MgScZn (P-62m) was studied in BEEF-vdW, where its formation energy equals -0.22 eV/atom. HgMg2Zr2 (I4/mmm) was studied in DFT-HSE06, where its K0 equals 70 GPa. Experiment gives unstrained MgTe (phase not stated) a zone-centre TO phonon of 235 cm⁻¹ (300 K, Raman spectroscopy). Within PBEsol+D3(BJ)-ATM, B3 magnesium telluride (+1% uniaxial strain parallel to [001]) (remark: without LO-TO splitting) is found to have a maximum zone-center phonon frequency (no LO-TO splitting) of 251 cm^-1. Within DFT-r2SCAN, MgSr2Zn (P4/mmm) is found to have an in-plane ρλ product of 16.18 10⁻¹⁶ Ω m² and a ρλ product along [001] of 16.30 10⁻¹⁶ Ω m². Within DFT-r2SCAN, O3RaZr (Pm-3m) is found to have a static dielectric constant κ of 48.0. Within DFT-PBEsol, Cd3Zn3S2Te4 (Cm) is found to have a Voigt–Reuss–Hill shear modulus of 18.43 GPa, a Young's modulus E in the Hill approximation of 49.20 GPa, a VRH Poisson's ratio of 0.335, a longitudinal wave speed cL in a polycrystal of 3.662 km s⁻¹, a transverse sound velocity vt of the polycrystalline aggregate of 1.825 km s⁻¹ and an elastic Debye temperature θD of 201.5 K. Within M08-SO, AuGaTe2 (P1) (biaxial ε∥ = -0.5%, (001) plane) is found to have a calculated band gap of 2.54 eV. Within SOGGA, AlAuSeTe (I2_12_12_1) (remark: doubtful: the gap is so narrow that the bands may be inverted) is found to have an electron band mass of 0.04 m_0. Cd2CsKPo2S (Cm) (biaxial ε∥ = +2.4%, (001) plane) was studied in DFT-HSE06, where its calculated Eg^dir equals 1.653 eV, its E_strained − E_unstrained equals 3.888 meV atom⁻¹ and its average in-plane stress (σxx + σyy)/2 (tensile > 0) equals 0.670 GPa. MgNiRuZr (F-43m) (same cell size and shape as ZrRuNiIn) was studied in WC, where its net spin moment equals 0.00 μB/atom. Within DFT (LDA), Ga2Mg3O6 (R3m) is found to have an electron band mass of 0.29 m_0. Ga2In2Se3Te (Cm) (biaxial ε∥ = +2%, (100) plane) was studied in rVV10 (remark: without LO-TO splitting), where its maximum zone-center phonon frequency (no LO-TO splitting) equals 253 cm^-1.